First-principles data

Task: estimate the r²SCAN result for Al<sub>3</sub>InSbAs<sub>3</sub> (space group P3m1) (at the lattice parameters of GaAl<sub>3</sub>SbAs<sub>3</sub>).
Answer: stiffness matrix element C33 161.3 GPa, stiffness matrix element C44 28.08 GPa, Hill-averaged Poisson ratio 0.309, longitudinal wave speed c<sub>L</sub> in a polycrystal 5.296 km s⁻¹, polycrystalline transverse sound velocity 2.784 km s⁻¹ and Debye temperature (elastic) 319.3 K

Q: What does r²SCAN give for NiWSb<sub>2</sub> (nickel tungsten antimonide) (space group P6<sub>3</sub>/mmc)?
A: The stiffness matrix element C33 is 226.8 GPa, the stiffness matrix element C44 is 112.2 GPa, the Hill-averaged Poisson ratio is 0.290, the longitudinal wave speed c<sub>L</sub> in a polycrystal is 4.597 km s⁻¹, the polycrystalline transverse sound velocity is 2.499 km s⁻¹ and the Debye temperature (elastic) is 312.5 K.

Task: estimate the GGA-PBEsol result for ScSF (space group P4/nmm).
Answer: stiffness matrix element C33 230.5 GPa, stiffness matrix element C44 60.79 GPa, Hill-averaged Poisson ratio 0.277, longitudinal wave speed c<sub>L</sub> in a polycrystal 7.412 km s⁻¹, polycrystalline transverse sound velocity 4.118 km s⁻¹ and Debye temperature (elastic) 575.4 K

Task: estimate the DFT-LDA result for RhTeBr (space group P3m1).
Answer: stiffness matrix element C33 27.39 GPa, stiffness matrix element C44 12.77 GPa and Hill-averaged Poisson ratio 0.292

Task: estimate the GGA-PBEsol result for SnGeO4 (space group I41/amd).
Answer: stiffness matrix element C33 406.8 GPa, stiffness matrix element C44 72.82 GPa, Hill-averaged Poisson ratio 0.325, longitudinal wave speed c<sub>L</sub> in a polycrystal 6.855 km s⁻¹, polycrystalline transverse sound velocity 3.494 km s⁻¹ and Debye temperature (elastic) 516.2 K

Q: What does GGA-PBEsol give for Ac2SeTeH2 (space group P-3m1) (on the lattice of Ac2SeTeF2)?
A: The stiffness matrix element C33 is 90.17 GPa, the stiffness matrix element C44 is 38.78 GPa, the Hill-averaged Poisson ratio is 0.209, the longitudinal wave speed c<sub>L</sub> in a polycrystal is 3.660 km s⁻¹, the polycrystalline transverse sound velocity is 2.219 km s⁻¹ and the Debye temperature (elastic) is 253.3 K.

Q: What does r²SCAN give for intermetallic WIr<sub>4</sub>Ag<sub>3</sub> (space group I4/mmm)?
A: The stiffness matrix element C33 is 277.0 GPa, the stiffness matrix element C44 is 95.21 GPa, the Hill-averaged Poisson ratio is 0.331, the longitudinal wave speed c<sub>L</sub> in a polycrystal is 4.427 km s⁻¹, the polycrystalline transverse sound velocity is 2.227 km s⁻¹ and the Debye temperature (elastic) is 298.8 K.

Task: estimate the GGA-PBEsol result for trinickel carbide (space group P6<sub>3</sub>22).
Answer: stiffness matrix element C33 326.5 GPa, stiffness matrix element C44 106.7 GPa, Hill-averaged Poisson ratio 0.344, longitudinal wave speed c<sub>L</sub> in a polycrystal 6.542 km s⁻¹, polycrystalline transverse sound velocity 3.193 km s⁻¹ and Debye temperature (elastic) 505.0 K

Q: What does r²SCAN give for Sr4ZnCdPb4O2S12 (space group P-4)?
A: The stiffness matrix element C33 is 77.43 GPa, the stiffness matrix element C44 is 15.07 GPa, the Hill-averaged Poisson ratio is 0.307, the longitudinal wave speed c<sub>L</sub> in a polycrystal is 3.730 km s⁻¹, the polycrystalline transverse sound velocity is 1.968 km s⁻¹ and the Debye temperature (elastic) is 220.1 K.

Task: estimate the r²SCAN result for intermetallic Sc<sub>2</sub>FeAl<sub>4</sub>Sn<sub>2</sub> (space group I4/mmm).
Answer: stiffness matrix element C33 180.5 GPa, stiffness matrix element C44 30.95 GPa, Hill-averaged Poisson ratio 0.270, longitudinal wave speed c<sub>L</sub> in a polycrystal 5.684 km s⁻¹, polycrystalline transverse sound velocity 3.189 km s⁻¹ and Debye temperature (elastic) 397.0 K

Task: estimate the GAM result for Al<sub>4</sub>Ga<sub>2</sub>Sb<sub>3</sub>As<sub>3</sub> (space group P3m1).
Answer: stiffness matrix element C33 114.3 GPa, stiffness matrix element C44 27.42 GPa, Hill-averaged Poisson ratio 0.222, Vickers hardness (empirical model) 5.070 GPa, longitudinal wave speed c<sub>L</sub> in a polycrystal 4.728 km s⁻¹ and polycrystalline transverse sound velocity 2.826 km s⁻¹

Task: estimate the GGA-PBEsol result for CuAl3P2Te2 (space group P-4m2).
Answer: stiffness matrix element C33 98.04 GPa, stiffness matrix element C44 41.29 GPa, Hill-averaged Poisson ratio 0.302, longitudinal wave speed c<sub>L</sub> in a polycrystal 5.317 km s⁻¹, polycrystalline transverse sound velocity 2.830 km s⁻¹ and Debye temperature (elastic) 328.8 K

Task: estimate the r²SCAN result for intermetallic Pd<sub>8</sub>Cu (space group I4/mmm).
Answer: stiffness matrix element C33 217.3 GPa, stiffness matrix element C44 76.67 GPa, Hill-averaged Poisson ratio 0.372, longitudinal wave speed c<sub>L</sub> in a polycrystal 4.651 km s⁻¹, polycrystalline transverse sound velocity 2.098 km s⁻¹ and Debye temperature (elastic) 288.4 K

Task: estimate the rVV10 result for NbS2 (space group P63/mmc) (started as P63/mmc).
Answer: stiffness matrix element C33 57.05 GPa, stiffness matrix element C44 15.48 GPa and Hill-averaged Poisson ratio 0.243

Q: What does GGA-PBEsol give for CuInGa<sub>4</sub>Se<sub>8</sub> (copper indium gallium selenide) (space group P-42m)?
A: The stiffness matrix element C33 is 58.18 GPa, the stiffness matrix element C44 is 27.63 GPa, the Hill-averaged Poisson ratio is 0.272, the longitudinal wave speed c<sub>L</sub> in a polycrystal is 3.695 km s⁻¹, the polycrystalline transverse sound velocity is 2.069 km s⁻¹ and the Debye temperature (elastic) is 237.5 K.

Q: What does r²SCAN give for CrBaPO<sub>6</sub> (space group P312)?
A: The stiffness matrix element C33 is 158.2 GPa, the stiffness matrix element C44 is 40.75 GPa, the largest single-site spin moment (m<sub>max</sub>) is 1.218 μB, the Hill-averaged Poisson ratio is 0.320, the longitudinal wave speed c<sub>L</sub> in a polycrystal is 6.514 km s⁻¹ and the polycrystalline transverse sound velocity is 3.349 km s⁻¹.

Q: What does GGA-PBEsol give for SrPbSSe (space group R3m) (on the lattice of SrCaSSe)?
A: The stiffness matrix element C33 is 96.04 GPa, the stiffness matrix element C44 is 56.78 GPa, the Hill-averaged Poisson ratio is 0.298, the longitudinal wave speed c<sub>L</sub> in a polycrystal is 4.191 km s⁻¹, the polycrystalline transverse sound velocity is 2.249 km s⁻¹ and the Debye temperature (elastic) is 252.4 K.

Task: estimate the r²SCAN result for CaScSb2 (space group I4/mmm).
Answer: stiffness matrix element C33 65.44 GPa, stiffness matrix element C44 23.02 GPa, Hill-averaged Poisson ratio 0.247, longitudinal wave speed c<sub>L</sub> in a polycrystal 3.716 km s⁻¹, polycrystalline transverse sound velocity 2.153 km s⁻¹ and Debye temperature (elastic) 232.8 K

Q: What does HSE give for Ti<sub>2</sub>Co<sub>3</sub>Si (titanium cobalt silicide) (space group P6<sub>3</sub>/mmc)?
A: The stiffness matrix element C33 is 419.6 GPa, the stiffness matrix element C44 is 34.28 GPa, the Hill-averaged Poisson ratio is 0.334, the longitudinal wave speed c<sub>L</sub> in a polycrystal is 6.952 km s⁻¹, the polycrystalline transverse sound velocity is 3.469 km s⁻¹ and the Debye temperature (elastic) is 507.5 K.

Task: estimate the GGA-PBEsol result for Pt<sub>5</sub>AgP (platinum silver phosphide) (space group P4/mmm).
Answer: stiffness matrix element C33 325.2 GPa, stiffness matrix element C44 58.07 GPa, Hill-averaged Poisson ratio 0.376, longitudinal wave speed c<sub>L</sub> in a polycrystal 4.314 km s⁻¹, polycrystalline transverse sound velocity 1.921 km s⁻¹ and Debye temperature (elastic) 260.4 K

Q: What does HISS give for Li<sub>4</sub>PtO<sub>4</sub> (lithium platinum oxide) (space group I4/m) (remark: doubtful: it relaxed to a cell whose proportions differ from the given one's by over 8%)?
A: The stiffness matrix element C33 is 124.8 GPa, the stiffness matrix element C44 is 35.47 GPa and the Hill-averaged Poisson ratio is 0.295.

Q: What does CAM-B3LYP+SOC give for RbLuTe2 (space group P63/mmc)?
A: The stiffness matrix element C33 is 53.92 GPa, the stiffness matrix element C44 is 16.88 GPa, the Hill-averaged Poisson ratio is 0.243, the longitudinal wave speed c<sub>L</sub> in a polycrystal is 3.079 km s⁻¹, the polycrystalline transverse sound velocity is 1.794 km s⁻¹ and the Debye temperature (elastic) is 177.8 K.

Task: estimate the GGA-PBEsol result for CaTa<sub>7</sub>O<sub>9</sub> (calcium tantalum oxide) (space group P4/mmm) (at the lattice parameters of BaTa<sub>7</sub>O<sub>9</sub>).
Answer: stiffness matrix element C33 352.7 GPa, stiffness matrix element C44 66.39 GPa, Hill-averaged Poisson ratio 0.273, longitudinal wave speed c<sub>L</sub> in a polycrystal 5.694 km s⁻¹, polycrystalline transverse sound velocity 3.180 km s⁻¹ and Debye temperature (elastic) 452.4 K

Q: What does HSE give for Ca<sub>2</sub>YS<sub>3</sub> (calcium yttrium sulfide) (space group P-3m1)?
A: The stiffness matrix element C33 is 124.2 GPa, the stiffness matrix element C44 is 59.64 GPa, the Hill-averaged Poisson ratio is 0.222, the longitudinal wave speed c<sub>L</sub> in a polycrystal is 6.437 km s⁻¹, the polycrystalline transverse sound velocity is 3.847 km s⁻¹ and the Debye temperature (elastic) is 451.5 K.

Q: What does r²SCAN give for Sr4As2O (space group I4mm)?
A: The stiffness matrix element C33 is 97.19 GPa, the stiffness matrix element C44 is 31.68 GPa, the Hill-averaged Poisson ratio is 0.218, the longitudinal wave speed c<sub>L</sub> in a polycrystal is 4.720 km s⁻¹, the polycrystalline transverse sound velocity is 2.836 km s⁻¹ and the Debye temperature (elastic) is 309.1 K.

Q: What does GGA-PBEsol give for LiScZr<sub>2</sub>O<sub>6</sub> (lithium scandium zirconium oxide) (space group R3)?
A: The stiffness matrix element C33 is 204.2 GPa, the stiffness matrix element C44 is 75.15 GPa, the Hill-averaged Poisson ratio is 0.271, the longitudinal wave speed c<sub>L</sub> in a polycrystal is 7.076 km s⁻¹, the polycrystalline transverse sound velocity is 3.968 km s⁻¹ and the Debye temperature (elastic) is 576.9 K.

Q: What does r²SCAN give for MgAuSb (magnesium gold antimonide) (space group P6<sub>3</sub>mc)?
A: The stiffness matrix element C33 is 112.5 GPa, the stiffness matrix element C44 is 5.55 GPa, the Hill-averaged Poisson ratio is 0.389, the longitudinal wave speed c<sub>L</sub> in a polycrystal is 3.159 km s⁻¹, the polycrystalline transverse sound velocity is 1.347 km s⁻¹ and the Debye temperature (elastic) is 160.2 K.

Q: What does GGA-PBEsol give for intermetallic SrPd<sub>2</sub>CdAl (space group I-4m2)?
A: The stiffness matrix element C33 is 119.1 GPa, the stiffness matrix element C44 is 24.50 GPa, the Hill-averaged Poisson ratio is 0.379, the longitudinal wave speed c<sub>L</sub> in a polycrystal is 3.895 km s⁻¹, the polycrystalline transverse sound velocity is 1.718 km s⁻¹ and the Debye temperature (elastic) is 209.3 K.

Task: estimate the GGA-PBEsol result for Mn<sub>2</sub>C (manganese carbide) (space group P6<sub>3</sub>/mmc) (at the lattice parameters of Mn<sub>2</sub>N).
Answer: stiffness matrix element C33 866.9 GPa, stiffness matrix element C44 245.7 GPa, Hill-averaged Poisson ratio 0.227, longitudinal wave speed c<sub>L</sub> in a polycrystal 9.329 km s⁻¹, polycrystalline transverse sound velocity 5.543 km s⁻¹ and Debye temperature (elastic) 896.3 K

Task: estimate the GGA-PBEsol result for BaSbAsO6 (space group P312).
Answer: stiffness matrix element C33 125.9 GPa, stiffness matrix element C44 37.48 GPa, Hill-averaged Poisson ratio 0.304, longitudinal wave speed c<sub>L</sub> in a polycrystal 5.546 km s⁻¹, polycrystalline transverse sound velocity 2.942 km s⁻¹ and Debye temperature (elastic) 400.0 K

Q: What does DFT-LDA give for RbLiZnTe<sub>2</sub> (rubidium lithium zinc telluride) (space group I-4m2) (at the lattice parameters of KLiZnTe<sub>2</sub>)?
A: The stiffness matrix element C33 is 55.17 GPa, the stiffness matrix element C44 is 18.09 GPa, the Hill-averaged Poisson ratio is 0.274, the longitudinal wave speed c<sub>L</sub> in a polycrystal is 3.414 km s⁻¹, the polycrystalline transverse sound velocity is 1.904 km s⁻¹ and the Debye temperature (elastic) is 213.4 K.

Task: estimate the GGA-PBEsol result for Na₂AgCuTe₂ (space group P6̄m2).
Answer: stiffness matrix element C33 23.99 GPa, stiffness matrix element C44 9.72 GPa, Hill-averaged Poisson ratio 0.294, longitudinal wave speed c<sub>L</sub> in a polycrystal 3.193 km s⁻¹, polycrystalline transverse sound velocity 1.726 km s⁻¹ and Debye temperature (elastic) 196.9 K